DFT-PBEsol predicts that the (010) surface of InPb (C2/m) (13.7 Å film) has a surface formation energy of 0.5 J m⁻².
DFT-PBE predicts that an Al3 Ga1 N3 P1(11-20) slab (P3m1, No. 156) (6.6 Å thick film) has a conduction band minimum below the vacuum level of 3.5 eV.
DFT (r2SCAN) gives an anti-CdCl2-type caesium oxide(11-20) slab (R-3m, No. 166) (10.3 Å thick film) an ionization potential (IP) of 2.2 eV.
DFT-PBE gives a neutral vacancy on the platinum sublattice in L12 MnPt3 (32-atom supercell) (remark: doubtful) a total spin moment per cell of 33.24 μB.
PET-OMAD-S (machine-learned potential) gives TaNbB2 (Amm2) (remark: without LO-TO splitting) a highest Γ-point phonon frequency of 597 cm⁻¹.
DFT-PBEsol gives a Hf2 Rh1 V1(110) slab (P4/mmm, No. 123) (4.5 Å thick film) an average nearest-neighbour interatomic distance of 2.573 Å, a film thickness measured between the outermost atomic centers of 2.421 Å and a minimum atomic pair distance r_min of 2.553 Å.
DFT (LDA) gives ordered In0.5GaAl0.5O3 (R3, No. 146) an average volume per atom of 10 Å³ per atom.
MS2 gives a neutral O vacancy in Li2O (Fm-3m) (48-atom cell, Li-rich) (remark: doubtful: it includes the strain energy of another functional's geometry) a formation enthalpy of 0.9 eV.
PET-MAD-S 1.6 (machine-learned potential) gives N1 Zr2 (P4_2/mnm, No. 136) an average volume per atom of 16 Å³ per atom.
DFT-PBE predicts that a C1 Hf1 N1 Ti1(110) slab (P4/mmm, No. 123) (9.0 Å thick film) has a surface formation energy of 1.3 J m⁻².
PBE0 predicts that a freestanding sheet of ordered Cd0.5Mg0.5Cl2 (C2/m, No. 12) (2-layer slab) has a conduction band minimum below the vacuum level of 3.0 eV.
DFT-PBE gives a Cr1 Fe4(100) slab (C2/m, No. 12) (11.4 Å thick film) (remark: doubtful: it includes the strain energy of another functional's geometry) a surface formation energy of 2.8 J m⁻².
MACE-MPA-0+D3(BJ) (machine-learned potential) gives C10 Si8 Sn1 Ti1 (Pm, No. 6) an E_form of -0.1 eV per atom.
DFT-PBE gives a C1 N4 Nb5(110) slab (I4/m, No. 87) (14.8 Å thick film) a D(E) averaged from about 0.2 eV below to about 0.2 eV above E_F of 0.395 states/eV per atom.
PBE+D3(BJ) predicts that phosphorus on the sulfur site (site 3 of 3) in ordered MoS1.5Se0.5 (P3m1, No. 156) (sublattice concentration 1/12) has a substitution energy of 1.6 eV.
DFT-PBEsol gives Bi1 Ga1 Mg4 (R-3m, No. 166) a D(E) averaged from about 0.2 eV below to about 0.2 eV above E_F of 0.174 states/eV per atom.